With r2SCAN on r2SCAN+rVV10 geometries, we obtain for one NH3 molecule in amorphous SiO2 (OH/Si = 1/6, modeled as Si36O75H6) (diffusion bottleneck of a single cell, in an Si11O11 ring, centered 2.04 Å from the closest atom of the guest-free glass, closest contact d(H–O) = 2.18 Å) (remark: not checked against measurements; the glass is a bond-switching model; one of the path's saddles is unconfirmed, so the barrier may be too low; a lower path may be missing) a gas permeation barrier, taken as the maximum insertion energy along the easiest path through the glass with respect to the free gas of 0.10 eV and a diffusion activation energy E_D (maximum along the most favourable pathway through the glass, measured from the most stable site) of 0.74 eV.

With r2SCAN on r2SCAN+rVV10 geometries, we obtain for one H2 molecule in amorphous SiOCN with 11 at.% H (Si40O40N18C10H14 model) (one cell's bottleneck, 8 Si/2 C/1 N/5 O ring, center 2.1 Å from nearest pristine-glass atom, min. contact 2.16 Å (H–O)) (remark: not checked against measurements; the glass is a bond-switching model) a gas permeation barrier, taken as the maximum insertion energy along the easiest path through the glass with respect to the free gas of 0.44 eV and a diffusion activation energy E_D (maximum along the most favourable pathway through the glass, measured from the most stable site) of 0.49 eV.

Calculations on one NH3 molecule in organosilica glass (SiCOH) with Si:CH3 = 3:2 (model composition Si27C18O45H54) (diffusion bottleneck in a single cell, its center 1.74 Å from the closest atom of the guest-free glass, closest contact d(H···H) = 2.08 Å) with rev-vdW-DF2 on r2SCAN+rVV10 geometries (remark: not checked against measurements; the glass is a bond-switching model; a lower path may be missing; the top is approximate, as no saddle converged) yield a gas permeation barrier, taken as the maximum insertion energy along the easiest path through the glass with respect to the free gas of 0.19 eV and a diffusion activation energy E_D (maximum along the most favourable pathway through the glass, measured from the most stable site) of 0.66 eV.

Calculations on one H2O molecule in HfSiO4 in the amorphous state with r2SCAN+rVV10 (remark: not checked against measurements; a learned potential made the glass; for the intact gas, which may also react with the glass; in some cells a lower path may be missing, or the barrier is only a lower bound for its path, or the gas only turns or shifts at the saddle, or one of the path's saddles is unconfirmed, so the barrier may be too low) yield a permeation energy barrier ΔE_perm (top of the easiest pathway through the glass, with the free gas as zero), median value for 5 cells of 0.32 eV, a permeation activation energy E_P including zero-point energy (highest point of the easiest path across the glass, gas-phase reference, 5-cell median) of 0.43 eV, an overall diffusion barrier along the optimal minimum-energy path (MEP) through the glass, referenced to the lowest-energy site (5-cell median) of 1.59 eV and an E_diff incl. ZPE (top of easiest path through the glass vs. lowest site, median of 5 cells) of 1.59 eV.

With r2SCAN+rVV10, we obtain for one NH3 molecule in a-C:H (36 at.% H, C96H54) (diffusion bottleneck in a single cell, its center 1.77 Å from the closest atom of the guest-free glass, closest contact d(H···H) = 1.65 Å) (remark: not checked against measurements; the glass is a bond-switching model; for the intact gas, which may also react with the glass) a gas permeation barrier, taken as the maximum insertion energy along the easiest path through the glass with respect to the free gas of 1.14 eV, a diffusion activation energy E_D (maximum along the most favourable pathway through the glass, measured from the most stable site) of 1.66 eV and a zero-point energy correction to the permeation barrier of 0.13 eV.

Calculations on one N2 molecule in threefold-coordinated (sp²) amorphous BN with r2SCAN on r2SCAN+rVV10 geometries (remark: not checked against measurements; the glass is a bond-switching model; for the intact gas, which may also react with the glass; may be too low, as a cell with no path isn't counted) yield a permeation energy barrier ΔE_perm (top of the easiest pathway through the glass, with the free gas as zero), median value for 3 cells of 1.91 eV and an overall diffusion barrier along the optimal minimum-energy path (MEP) through the glass, referenced to the lowest-energy site (3-cell median) of 1.54 eV.

Calculations on one NO molecule in amorphous SiC:H dielectric whose H atomic fraction is 42% (represented by Si40C44H60) (in a ring of 9 Si and 9 C atoms at the bottleneck of a single cell, with a closest contact of 1.84 Å (N–H), centered 1.84 Å from the nearest atom in the unperturbed amorphous structure) with r2SCAN+rVV10 (remark: not checked against measurements; the glass is a bond-switching model; the search can miss sites where the gas takes an electron or reacts; for the intact gas, which may also react with the glass) yield a gas permeation barrier, taken as the maximum insertion energy along the easiest path through the glass with respect to the free gas of 1.33 eV, a diffusion activation energy E_D (maximum along the most favourable pathway through the glass, measured from the most stable site) of 1.70 eV and a zero-point energy correction to the permeation barrier of 0.05 eV.

With rev-vdW-DF2 on r2SCAN+rVV10 geometries, we obtain for one H2O molecule in amorphous SiO2 (low density) (one amorphous cell, at the diffusion path's bottleneck, nearest atom 3.12 Å from its center in the gas-free matrix, minimum penetrant–matrix distance H–O 2.25 Å) (remark: not checked against measurements; the glass is a bond-switching model; a lower path may be missing) a gas permeation barrier, taken as the maximum insertion energy along the easiest path through the glass with respect to the free gas of -0.24 eV and a diffusion activation energy E_D (maximum along the most favourable pathway through the glass, measured from the most stable site) of 0.22 eV.

Calculations on one He atom in InGaZnO4 in the amorphous state (one cell's bottleneck, 1 Ga/2 In/1 Zn/4 O ring, center 1.52 Å from nearest pristine-glass atom, min. contact 2.07 Å (He–O)) with PBE0-D3(BJ) on r2SCAN+rVV10 geometries (remark: not checked against measurements; a learned potential made the glass) yield a gas permeation barrier, taken as the maximum insertion energy along the easiest path through the glass with respect to the free gas of 1.52 eV and a diffusion activation energy E_D (maximum along the most favourable pathway through the glass, measured from the most stable site) of 1.17 eV.

Calculations on one Cl2 molecule in fluorosilicate glass (SiOF) with 7% F (modelled as Si36F8O68) (at one cell's bottleneck, in a ring of 12 Si and 12 O atoms, centred 2.47 Å from the nearest atom of the undisturbed glass, closest contact Cl to F 2.77 Å) with rev-vdW-DF2 on r2SCAN+rVV10 geometries (remark: not checked against measurements; the glass is a bond-switching model) yield a gas permeation barrier, taken as the maximum insertion energy along the easiest path through the glass with respect to the free gas of 0.57 eV and a diffusion activation energy E_D (maximum along the most favourable pathway through the glass, measured from the most stable site) of 1.10 eV.

Calculations on one Ne atom in organosilicate glass (SiCOH) with CH2 as a quarter of its bridges (modelled as Si32C16O48H32) (at one cell's bottleneck, in a ring of 8 Si, 2 C and 6 O atoms, centred 1.51 Å from the nearest atom of the undisturbed glass, closest contact Ne to H 2.34 Å) with r2SCAN on r2SCAN+rVV10 geometries (remark: not checked against measurements; the glass is a bond-switching model) yield a gas permeation barrier, taken as the maximum insertion energy along the easiest path through the glass with respect to the free gas of 0.27 eV and a diffusion activation energy E_D (maximum along the most favourable pathway through the glass, measured from the most stable site) of 0.33 eV.

Calculations on one H2 molecule in Nb2O5 in the amorphous state (diffusion bottleneck of a single cell, in an Nb6O6 ring, centered 2.03 Å from the closest atom of the guest-free glass, closest contact d(H–O) = 2.04 Å) with PBE0-D3(BJ) on r2SCAN+rVV10 geometries (remark: not checked against measurements; a learned potential made the glass) yield a gas permeation barrier, taken as the maximum insertion energy along the easiest path through the glass with respect to the free gas of 0.75 eV and a diffusion activation energy E_D (maximum along the most favourable pathway through the glass, measured from the most stable site) of 0.83 eV.

Calculations on one H2O molecule in Ta2O5 in the amorphous state (diffusion bottleneck of a single cell, in an Ta5O5 ring, centered 1.7 Å from the closest atom of the guest-free glass, closest contact d(H–O) = 1.77 Å) with rev-vdW-DF2 on r2SCAN+rVV10 geometries (remark: not checked against measurements; a learned potential made the glass; for the intact gas, which may also react with the glass; a lower path may be missing) yield a gas permeation barrier, taken as the maximum insertion energy along the easiest path through the glass with respect to the free gas of 1.14 eV and a diffusion activation energy E_D (maximum along the most favourable pathway through the glass, measured from the most stable site) of 2.12 eV.

Calculations on one CO molecule in H-free a-SiO_xC_y with 9 at.% C (cell composition Si42C10O64) (bottleneck of one simulation cell, ring of 12 Si + 1 C + 11 O, centred 2.84 Å from the closest atom of the pristine glass, closest contact C···O 2.85 Å) with r2SCAN+rVV10 (remark: not checked against measurements; the glass is a bond-switching model; for the intact gas, which may also react with the glass) yield a gas permeation barrier, taken as the maximum insertion energy along the easiest path through the glass with respect to the free gas of -0.14 eV, a diffusion activation energy E_D (maximum along the most favourable pathway through the glass, measured from the most stable site) of 0.18 eV and a zero-point energy correction to the permeation barrier of 0.03 eV.

With rev-vdW-DF2 on r2SCAN+rVV10 geometries, we obtain for one Ar atom in Si3N4 in the amorphous state (diffusion bottleneck of a single cell, in an Si7N7 ring, centered 1.15 Å from the closest atom of the guest-free glass, closest contact d(Ar–N) = 2.51 Å) (remark: not checked against measurements; a learned potential made the glass; bonds of the glass change; a lower path may be missing) a gas permeation barrier, taken as the maximum insertion energy along the easiest path through the glass with respect to the free gas of 6.97 eV and a diffusion activation energy E_D (maximum along the most favourable pathway through the glass, measured from the most stable site) of 5.76 eV.

With r2SCAN on r2SCAN+rVV10 geometries, we obtain for one Ne atom in AlN in the amorphous state (at the diffusion-path bottleneck for a single cell, surrounding ring of 4 Al and 4 N, nearest atom of the undisturbed glass 1.66 Å from the centre, closest gas–glass pair Ne–Al at 2.02 Å) (remark: not checked against measurements; a learned potential made the glass; bonds of the glass change) a gas permeation barrier, taken as the maximum insertion energy along the easiest path through the glass with respect to the free gas of 4.25 eV and a diffusion activation energy E_D (maximum along the most favourable pathway through the glass, measured from the most stable site) of 3.48 eV.